{"compound": "rutile tin dioxide", "system": "point defect V_{Sn}, total spin moment of 2 μB in the -2 charge state and 1 μB in the -3 charge state", "method": "r²SCAN", "remark": "one charge is never the lowest (negative U); such values missed their lab check", "emission width at 0 K (hole capture at charge -3) [eV]": 0.36}
{"compound": "diamond-cubic germanium", "space_group": "Fd-3m", "system": "(V_{Ge}–Li_{i}) defect complex, total spin moment of 2 μB in the -1 charge state and 1 μB in the -2 charge state", "method": "HSE", "remark": "the spin is unsure; less sure for a partly filled level; depends on the cell's size; such values missed their lab check", "emission width at 0 K (electron capture at charge -1) [eV]": 0.07, "emission width at 0 K (hole capture at charge -2) [eV]": 0.05}
{"compound": "rutile germanium dioxide", "system": "point defect Fe_{Ge}, spin magnetic moments of 2 and 3 μB in charge states 0 and -1, respectively, metastable in charge state -1", "method": "HISS", "remark": "a lower electronic state was found; such values missed their lab check", "emission width at 0 K (electron capture at charge 0) [eV]": 0.73}
{"compound": "3C-silicon carbide", "space_group": "F-43m", "system": "point defect Mn_{Si}, total spin moment of 4 μB in the -1 charge state and 5 μB in the -2 charge state", "method": "HISS", "remark": "such values missed their lab check", "emission width at 0 K (hole capture at charge -2) [eV]": 0.36}
{"compound": "diamond cubic silicon", "system": "(Ge_{Si}–N_{Si}) defect complex, total spin moment of 0 μB in the +1 charge state and 1 μB in the 0 charge state", "method": "HISS", "remark": "such values missed their lab check", "emission width at 0 K (hole capture at charge 0) [eV]": 0.07}
{"compound": "beta-Ga2O3", "space_group": "C2/m", "system": "S on O's site next to a vacancy of O, on the O site with 3 Ga neighbours at a mean 1.91 Å and the O site with 3 Ga neighbours at a mean 1.87 Å, net spin 1 μB at charge +1 and 0 μB at charge 0, in a metastable form at charge +1", "method": "HSE", "remark": "one charge is never the lowest (negative U); such values missed their lab check", "emission width at 0 K (electron capture at charge +1) [eV]": 0.51}
{"compound": "wurtzite gallium nitride", "system": "(F_{N}–Sc_{Ga}) defect complex, total spin moment of 1 μB in the +1 charge state and 0 μB in the 0 charge state", "method": "HSE", "remark": "one charge is never the lowest (negative U); it has rearranged away from the named sites; such values missed their lab check", "emission width at 0 K (hole capture at charge 0) [eV]": 0.46}
{"compound": "α-alumina", "system": "point defect La_{Al}, total spin moment of 1 μB in the +1 charge state and 0 μB in the 0 charge state", "method": "HSE", "remark": "such values missed their lab check", "emission width at 0 K (electron capture at charge +1) [eV]": 0.82}